Calculated properties

crystal  symmetry  functional  result
Pd2CuSn  P4/mmm  r2SCAN meta-GGA  interband part of Im ε(ω) at a photon energy of 0.5 eV 37; interband part of Im ε(ω) at a photon energy of 0.75 eV 22; interband part of Im ε(ω) at a photon energy of 1 eV 15; interband part of Im ε(ω) at a photon energy of 1.25 eV 17; interband part of Im ε(ω) at a photon energy of 1.5 eV 19; interband part of Im ε(ω) at a photon energy of 2 eV 17
CaPd6Au6  Immm  r2SCAN meta-GGA  interband part of Im ε(ω) at a photon energy of 0.5 eV 89; interband part of Im ε(ω) at a photon energy of 0.75 eV 45; interband part of Im ε(ω) at a photon energy of 1 eV 27; interband part of Im ε(ω) at a photon energy of 1.25 eV 21; interband part of Im ε(ω) at a photon energy of 1.5 eV 17; interband part of Im ε(ω) at a photon energy of 2 eV 15
NbPd6Bi  P4/mmm  r2SCAN meta-GGA  interband part of Im ε(ω) at a photon energy of 3 eV 21; interband part of Im ε(ω) at a photon energy of 5 eV 7.2
Y2Zn16In  R3m  r2SCAN meta-GGA  interband part of Im ε(ω) at a photon energy of 0.5 eV 58; interband part of Im ε(ω) at a photon energy of 0.75 eV 54; interband part of Im ε(ω) at a photon energy of 1 eV 45; interband part of Im ε(ω) at a photon energy of 1.25 eV 34; interband part of Im ε(ω) at a photon energy of 1.5 eV 34; interband part of Im ε(ω) at a photon energy of 2 eV 34
NbNi2B2  Cmc21  r2SCAN meta-GGA  interband part of Im ε(ω) at a photon energy of 0.5 eV 59; interband part of Im ε(ω) at a photon energy of 0.75 eV 56; interband part of Im ε(ω) at a photon energy of 1 eV 44; interband part of Im ε(ω) at a photon energy of 1.25 eV 37; interband part of Im ε(ω) at a photon energy of 1.5 eV 32; interband part of Im ε(ω) at a photon energy of 2 eV 22
Ni2Te3  R-3m  r2SCAN+rVV10  interband part of Im ε(ω) at a photon energy of 0.5 eV 82; interband part of Im ε(ω) at a photon energy of 0.75 eV 59; interband part of Im ε(ω) at a photon energy of 1 eV 49; interband part of Im ε(ω) at a photon energy of 1.25 eV 35; interband part of Im ε(ω) at a photon energy of 1.5 eV 30; interband part of Im ε(ω) at a photon energy of 2 eV 16
NbSiP  I4/mmm  r2SCAN meta-GGA  interband part of Im ε(ω) at a photon energy of 3 eV 16; interband part of Im ε(ω) at a photon energy of 5 eV 15
Pd5CuGe  C2/c  r2SCAN meta-GGA  interband part of Im ε(ω) at a photon energy of 0.5 eV 90; interband part of Im ε(ω) at a photon energy of 0.75 eV 48; interband part of Im ε(ω) at a photon energy of 1 eV 39; interband part of Im ε(ω) at a photon energy of 1.25 eV 35; interband part of Im ε(ω) at a photon energy of 1.5 eV 30; interband part of Im ε(ω) at a photon energy of 2 eV 20
PrPdIn2  I4mm  r2SCAN meta-GGA  interband part of Im ε(ω) at a photon energy of 0.5 eV 73; interband part of Im ε(ω) at a photon energy of 0.75 eV 42; interband part of Im ε(ω) at a photon energy of 1 eV 36; interband part of Im ε(ω) at a photon energy of 1.25 eV 31; interband part of Im ε(ω) at a photon energy of 1.5 eV 28; interband part of Im ε(ω) at a photon energy of 2 eV 23
HfZr2Ir2CuAl3  Amm2  r2SCAN meta-GGA  interband part of Im ε(ω) at a photon energy of 3 eV 15; interband part of Im ε(ω) at a photon energy of 5 eV 10
AcCdSi  Imma  r2SCAN meta-GGA  interband part of Im ε(ω) at a photon energy of 3 eV 15; interband part of Im ε(ω) at a photon energy of 5 eV 6.6
Y3Ag4Ge2Si2  Immm  r2SCAN meta-GGA  interband part of Im ε(ω) at a photon energy of 3 eV 18; interband part of Im ε(ω) at a photon energy of 5 eV 7.4